Simulation summary

Formula, Symmetry, System, Method, Remark, Result
Au2 Mg1 Mn1(110) surface, P4/mmm, 9.1 Å film, PBEsol, -, net moment 1.05 μB per atom
Al2 Ga4 P3 Sb3, P3m1, "neutral Ga vacancy (site 2 of 4), 36-atom cell", TM, "doubtful: the moment doesn't fit the electron count, so bands are partly filled on this k-mesh", net spin moment of the cell 0.647 μB; largest spin moment on one atom 0.057 μB
Sb2 Sc6 Zn1, P-62m, -, revTPSS, -, energy of formation -0.63 eV per atom
Al1 Co5 Nb2, C222, -, r2SCAN, -, density 8.319 g/cm³; mean distance to the nearest neighbour 2.523 Å; lattice constant a 5.172 Å; lattice constant b 7.480 Å; lattice constant c 5.236 Å; mean distance from Al to its 12 nearest neighbours 2.629 Å